Computed values

crystal; symmetry; system; functional; remark; result
La₂Pt₄GeSb₃; P4̄m2, No. 115; -; r2SCAN; -; "absorption of a small sphere in water (400 to 700 nm) 16 μm²/μm³; absorption of a small sphere in water (700 to 1350 nm) 7.3 μm²/μm³"
Ti6VRh5; Cmmm; -; r2SCAN; metallic, and in good metals electrons carry most of the heat; "bulk over shear modulus 3.34; longitudinal sound speed 5.86 km/s; transverse sound speed 2.71 km/s; mean sound speed 3.05 km/s; Debye temperature 372 K; minimum lattice thermal conductivity 1.0 W/(m K)"
PdIBr₄; P1̄, No. 2; -; r2SCAN+rVV10; -; "energy above hull 52 meV/atom; cohesive energy 2.18 eV/atom; density 4.64 g/cm³; formation energy with spin-orbit coupling -0.206 eV/atom"
V₄InAl; P4/mmm, No. 123; -; r2SCAN; -; "nearest neighbours (V–V) 2.55 Å; nearest neighbours (V–Al) 2.72 Å; nearest neighbours (V–In) 2.88 Å"
ScRhGa; P6̄2m, No. 189; -; r2SCAN; -; "shear modulus 26.2 GPa; Young's modulus 73.7 GPa; Poisson ratio 0.41; density 7.19 g/cm³; hydrostatic bulk modulus 128 GPa; universal anisotropy index 1.9"
ScTiGa₂; P4/mmm, No. 123; -; r2SCAN; -; net moment 0.00 μB/atom
ErZrSb; I4/mmm, No. 139; -; r2SCAN; -; volume 24.8 Å³/atom
YZrSb₂; R3̄m, No. 166; -; r2SCAN+rVV10; -; "colour CIELAB (L*) 70; colour CIELAB (a*) 0.00; colour CIELAB (b*) 0.00; colour CIELAB (C*) 0.00"
Ca2Fe(BO3)2; C2/m; -; r2SCAN+U; -; "field gradient Vzz (Ca) -0.75 ×10²¹ V/m²; field gradient's asymmetry (Ca) 0.39; quadrupole coupling size (Ca) 0.736 MHz; highest NQR line (Ca) 0.155 MHz; field gradient Vzz (Fe) 19.1 ×10²¹ V/m²; field gradient's asymmetry (Fe) 0.58"
HfTi2Bi; P4/mmm; -; r2SCAN; -; mean interband ε2 from 800 to 2500 nm 26
IrF₄; Cmce, No. 64; -; r2SCAN+rVV10 shifted to the HSE06 gap; -; "calculated onset above band gap 0.11 eV; onset of direct absorption at 10 per μm 1.97 eV; direct absorption at 589 nm 26 per μm; efficiency of an ideal solar cell 0.5 μm thick by direct absorption 23.4 %"
VPd₅P; P4/mmm, No. 123; -; r2SCAN; -; "interband ε2 (0.5 eV) 41; interband ε2 (0.75 eV) 30; interband ε2 (1 eV) 26; interband ε2 (1.25 eV) 30; interband ε2 (1.5 eV) 34; interband ε2 (2 eV) 32"
LaInO₃; P6₃cm, No. 185; -; r2SCAN; -; "electrons per atom (filled shells, In 5p) 0.7; band centre from the valence band top (filled shells, In 5p) -2.31 eV; electrons per atom (filled shells, O 2p) 4.9; band centre from the valence band top (filled shells, O 2p) -1.30 eV"
NbSe₄; P4/mcc, No. 124; -; r2SCAN; -; volume 22.8 Å³/atom
ZrWIr₆; P6̄m2, No. 187; 193Ir Mössbauer effect; r2SCAN; -; mean isomer shift against Ir metal 0.52 mm/s
TiPdZn; P3̄m1, No. 164; -; r2SCAN; -; "elastic constant (C11) 242 GPa; elastic constant (C12) 125 GPa; elastic constant (C13) 87.6 GPa; elastic constant (C33) 250 GPa; elastic constant (C44) 22.1 GPa; elastic constant (C14) 2.1 GPa"